Calculated properties

1. CW2 (space group P-31m), interstitial H diffusion, quantum tunneling not included, direction of highest diffusivity, lying in the (001) plane: RPBE + harmonic transition-state theory on rescaled r2SCAN geometries and vibrations (remark: not checked against measurements; most of the impurity would be trapped at vacancies, so a measured diffusivity would be lower; reaching this path from the most stable site may cost more) log₁₀ D (D in m²/s) at 100 °C -12.3, log₁₀ D (D in m²/s) at 400 °C -9.9, log₁₀ D (D in m²/s) at 800 °C -8.8, activation energy for diffusion from the Arrhenius slope at 400 °C 0.38 eV, log₁₀[D₀/(m² s⁻¹)] at 400 °C -7.0
2. CZr (space group Fm-3m), interstitial H diffusion, without tunneling correction: PBEsol + harmonic transition-state theory on rescaled r2SCAN geometries and vibrations (remark: not checked against measurements; most of the impurity would be trapped at vacancies, so a measured diffusivity would be lower) log₁₀ D (D in m²/s) at 100 °C -12.3, log₁₀ D (D in m²/s) at 400 °C -9.9, log₁₀ D (D in m²/s) at 800 °C -8.8, activation energy for diffusion from the Arrhenius slope at 400 °C 0.41 eV, log₁₀[D₀/(m² s⁻¹)] at 400 °C -6.9
3. AlCTa2 (space group P6_3/mmc), interstitial H diffusion, along [001], the slowest diffusion direction, tunneling neglected: RPBE + harmonic transition-state theory on rescaled r2SCAN geometries and vibrations (remark: not checked against measurements) log₁₀ D (D in m²/s) at 100 °C -39.7, log₁₀ D (D in m²/s) at 400 °C -24.2, log₁₀ D (D in m²/s) at 800 °C -17.1, activation energy for diffusion from the Arrhenius slope at 400 °C 2.56 eV, log₁₀[D₀/(m² s⁻¹)] at 400 °C -5.1
4. Si2Ti (space group Fddd), interstitial P diffusion, in its equilibrium configuration P kicks out a host Si and occupies its site, along the fastest diffusion direction [100], axes chosen with a shortest and c longest: r2SCAN + harmonic transition-state theory (remark: not checked against measurements; a lower, broken-up form of the interstitial isn't counted; one saddle of the network is mostly a move of host atoms, with an assumed prefactor; an unconverged hop may be higher; the path seems to pass a lower site, so the real barrier is higher; most of the impurity would be trapped at vacancies, so a measured diffusivity would be lower) log₁₀ D (D in m²/s) at 100 °C -10.6, log₁₀ D (D in m²/s) at 400 °C -9.5, log₁₀ D (D in m²/s) at 800 °C -9.1, activation energy for diffusion from the Arrhenius slope at 400 °C 0.16 eV, log₁₀[D₀/(m² s⁻¹)] at 400 °C -8.3
5. Ta2C (space group P-3m1), H migration by the interstitial mechanism, no tunneling, in the fastest direction, within the (001) plane: r2SCAN + harmonic transition-state theory (remark: not checked against measurements) log₁₀ D (D in m²/s) at 100 °C -12.5, log₁₀ D (D in m²/s) at 400 °C -9.7, log₁₀ D (D in m²/s) at 800 °C -8.5, activation energy for diffusion from the Arrhenius slope at 400 °C 0.46 eV, log₁₀[D₀/(m² s⁻¹)] at 400 °C -6.3
6. AlNi (space group Pm-3m), interstitial H diffusion, without tunneling correction: r2SCAN + harmonic transition-state theory (remark: not checked against measurements) log₁₀ D (D in m²/s) at 100 °C -13.9, log₁₀ D (D in m²/s) at 400 °C -10.5, log₁₀ D (D in m²/s) at 800 °C -8.9, activation energy for diffusion from the Arrhenius slope at 400 °C 0.57 eV, log₁₀[D₀/(m² s⁻¹)] at 400 °C -6.2
7. CTa (space group Fm-3m), interstitial F diffusion, in its equilibrium configuration F kicks out a host C atom and occupies its site: RPBE + harmonic transition-state theory on rescaled r2SCAN geometries and vibrations (remark: not checked against measurements; one saddle of the network is mostly a move of host atoms, with an assumed prefactor; most of the impurity would be trapped at vacancies, so a measured diffusivity would be lower) log₁₀ D (D in m²/s) at 100 °C -24.6, log₁₀ D (D in m²/s) at 400 °C -17.2, log₁₀ D (D in m²/s) at 800 °C -13.8, activation energy for diffusion from the Arrhenius slope at 400 °C 1.22 eV, log₁₀[D₀/(m² s⁻¹)] at 400 °C -8.1
8. CoSi (space group P213), O migration by the interstitial mechanism: r2SCAN + harmonic transition-state theory (remark: not checked against measurements; most of the impurity would be trapped at vacancies, so a measured diffusivity would be lower) log₁₀ D (D in m²/s) at 100 °C -21.0, log₁₀ D (D in m²/s) at 400 °C -14.6, log₁₀ D (D in m²/s) at 800 °C -11.6, activation energy for diffusion from the Arrhenius slope at 400 °C 1.07 eV, log₁₀[D₀/(m² s⁻¹)] at 400 °C -6.6
9. Si2V (space group P6_222), interstitial H diffusion, direction of most rapid transport [001], excluding tunnelling effects: r2SCAN+rVV10 + harmonic transition-state theory on rescaled r2SCAN geometries and vibrations (remark: not checked against measurements) log₁₀ D (D in m²/s) at 100 °C -11.9, log₁₀ D (D in m²/s) at 400 °C -9.4, log₁₀ D (D in m²/s) at 800 °C -8.2, activation energy for diffusion from the Arrhenius slope at 400 °C 0.42 eV, log₁₀[D₀/(m² s⁻¹)] at 400 °C -6.2
10. TiN (space group Fm-3m), H migration by the interstitial mechanism, no tunneling: r2SCAN + harmonic transition-state theory (remark: not checked against measurements) log₁₀ D (D in m²/s) at 100 °C -11.6, log₁₀ D (D in m²/s) at 400 °C -9.2, log₁₀ D (D in m²/s) at 800 °C -8.2, activation energy for diffusion from the Arrhenius slope at 400 °C 0.39 eV, log₁₀[D₀/(m² s⁻¹)] at 400 °C -6.3
11. AlTi (space group P4/mmm), interstitial B diffusion, along [001], the fastest diffusion direction: r2SCAN + harmonic transition-state theory (remark: not checked against measurements; run without spin, though r2SCAN would give the crystal moments) log₁₀ D (D in m²/s) at 100 °C -35.3, log₁₀ D (D in m²/s) at 400 °C -21.9, log₁₀ D (D in m²/s) at 800 °C -15.6, activation energy for diffusion from the Arrhenius slope at 400 °C 2.24 eV, log₁₀[D₀/(m² s⁻¹)] at 400 °C -5.1
12. NTa2 (space group P-31m), interstitial H diffusion, along [001], the slowest diffusion direction, tunneling neglected: r2SCAN+rVV10 + harmonic transition-state theory on rescaled r2SCAN geometries and vibrations (remark: not checked against measurements; reaching this path from the most stable site may cost more) log₁₀ D (D in m²/s) at 100 °C -18.8, log₁₀ D (D in m²/s) at 400 °C -13.1, log₁₀ D (D in m²/s) at 800 °C -10.6, activation energy for diffusion from the Arrhenius slope at 400 °C 0.93 eV, log₁₀[D₀/(m² s⁻¹)] at 400 °C -6.2
13. AlCo (space group Pm-3m), interstitial C diffusion: PBEsol + harmonic transition-state theory on rescaled r2SCAN geometries and vibrations (remark: not checked against measurements; run without spin, though r2SCAN would give the crystal moments) log₁₀ D (D in m²/s) at 100 °C -15.1, log₁₀ D (D in m²/s) at 400 °C -11.3, log₁₀ D (D in m²/s) at 800 °C -9.5, activation energy for diffusion from the Arrhenius slope at 400 °C 0.65 eV, log₁₀[D₀/(m² s⁻¹)] at 400 °C -6.4
14. an extra O atom in amorphous TiSi, mean over cells, no tunneling: RPBE + harmonic transition-state theory on rescaled r2SCAN geometries and vibrations (remark: not checked against measurements; a site's energy may be too low, if the glass itself settled; a most stable site has a host atom moved to another place, and a lower one may have been missed; for H in metallic glasses such barriers are mostly above the measured ones; a learned potential made the glass; may be off by several orders of magnitude) log₁₀(D/m² s⁻¹) at 25 °C -37.5, log₁₀(D/m² s⁻¹) at 100 °C -31.2, log₁₀(D/m² s⁻¹) at 400 °C -20.2
15. SiTi (space group Pnma), interstitial C diffusion, along [010], the fastest diffusion direction: r2SCAN+rVV10 + harmonic transition-state theory on rescaled r2SCAN geometries and vibrations (remark: not checked against measurements; reaching this path from the most stable site may cost more) log₁₀ D (D in m²/s) at 100 °C -27.2, log₁₀ D (D in m²/s) at 400 °C -18.1, log₁₀ D (D in m²/s) at 800 °C -13.8, activation energy for diffusion from the Arrhenius slope at 400 °C 1.52 eV, log₁₀[D₀/(m² s⁻¹)] at 400 °C -6.7
16. V (space group Im-3m), interstitial C diffusion: r2SCAN + harmonic transition-state theory (remark: this method missed its lab check on diffusivities; run without spin, though r2SCAN would give the crystal moments) log₁₀ D (D in m²/s) at 100 °C -21.7, log₁₀ D (D in m²/s) at 400 °C -15.0, log₁₀ D (D in m²/s) at 800 °C -11.9, activation energy for diffusion from the Arrhenius slope at 400 °C 1.12 eV, log₁₀[D₀/(m² s⁻¹)] at 400 °C -6.6
17. Cu (space group Fm-3m), interstitial B diffusion: r2SCAN + harmonic transition-state theory (remark: this method missed its lab check on diffusivities; most of the impurity would be trapped at vacancies, so a measured diffusivity would be lower) log₁₀ D (D in m²/s) at 100 °C -18.4, log₁₀ D (D in m²/s) at 400 °C -12.7, log₁₀ D (D in m²/s) at 800 °C -10.1, activation energy for diffusion from the Arrhenius slope at 400 °C 0.95 eV, log₁₀[D₀/(m² s⁻¹)] at 400 °C -5.6
18. Ni3Si (space group Pm-3m), interstitial O diffusion: PBEsol + harmonic transition-state theory on rescaled r2SCAN geometries and vibrations (remark: not checked against measurements) log₁₀ D (D in m²/s) at 100 °C -15.2, log₁₀ D (D in m²/s) at 400 °C -11.2, log₁₀ D (D in m²/s) at 800 °C -9.4, activation energy for diffusion from the Arrhenius slope at 400 °C 0.67 eV, log₁₀[D₀/(m² s⁻¹)] at 400 °C -6.2
19. Co (space group P6_3/mmc), interstitial B diffusion, ferromagnetic, in the slowest direction, along [001]: RPBE + harmonic transition-state theory (remark: this method missed its lab check on diffusivities) log₁₀ D (D in m²/s) at 100 °C -22.8, log₁₀ D (D in m²/s) at 400 °C -15.4, log₁₀ D (D in m²/s) at 800 °C -11.9, activation energy for diffusion from the Arrhenius slope at 400 °C 1.23 eV, log₁₀[D₀/(m² s⁻¹)] at 400 °C -6.2
20. NiSi (space group Pnma), interstitial F diffusion, kick-out path with F replacing lattice Si, fastest axis [010]: RPBE + harmonic transition-state theory on rescaled r2SCAN geometries and vibrations (remark: not checked against measurements; most of the impurity would be trapped at vacancies, so a measured diffusivity would be lower) log₁₀ D (D in m²/s) at 100 °C -15.0, log₁₀ D (D in m²/s) at 400 °C -11.2, log₁₀ D (D in m²/s) at 800 °C -9.5, activation energy for diffusion from the Arrhenius slope at 400 °C 0.62 eV, log₁₀[D₀/(m² s⁻¹)] at 400 °C -6.6
21. added oxygen atom in amorphous Ta4N5, avg. over cells, w/o tunneling: RPBE + harmonic transition-state theory on rescaled r2SCAN geometries and vibrations (remark: not checked against measurements; a most stable site has a host atom moved to another place, and a lower one may have been missed; a lower path may have been missed; for H in metallic glasses such barriers are mostly above the measured ones; a learned potential made the glass; may be off by several orders of magnitude) log₁₀(D/m² s⁻¹) at 25 °C -58.3, log₁₀(D/m² s⁻¹) at 100 °C -47.9, log₁₀(D/m² s⁻¹) at 400 °C -29.6
22. Ni (space group Fm-3m), Cl migration by the interstitial mechanism, ferromagnetic: RPBE + harmonic transition-state theory (remark: not checked against measurements; most of the impurity would be trapped at vacancies, so a measured diffusivity would be lower) log₁₀ D (D in m²/s) at 100 °C -12.5, log₁₀ D (D in m²/s) at 400 °C -9.8, log₁₀ D (D in m²/s) at 800 °C -8.5, activation energy for diffusion from the Arrhenius slope at 400 °C 0.46 eV, log₁₀[D₀/(m² s⁻¹)] at 400 °C -6.3
23. Al3Sc (space group Pm-3m), interstitial F diffusion: PBEsol + harmonic transition-state theory on rescaled r2SCAN geometries and vibrations (remark: not checked against measurements) log₁₀ D (D in m²/s) at 100 °C -13.2, log₁₀ D (D in m²/s) at 400 °C -10.2, log₁₀ D (D in m²/s) at 800 °C -8.9, activation energy for diffusion from the Arrhenius slope at 400 °C 0.48 eV, log₁₀[D₀/(m² s⁻¹)] at 400 °C -6.6
24. Mo3Al (space group Pm-3n), H migration by the interstitial mechanism, no tunneling: r2SCAN + harmonic transition-state theory (remark: not checked against measurements) log₁₀ D (D in m²/s) at 100 °C -11.3, log₁₀ D (D in m²/s) at 400 °C -9.3, log₁₀ D (D in m²/s) at 800 °C -8.4, activation energy for diffusion from the Arrhenius slope at 400 °C 0.33 eV, log₁₀[D₀/(m² s⁻¹)] at 400 °C -6.8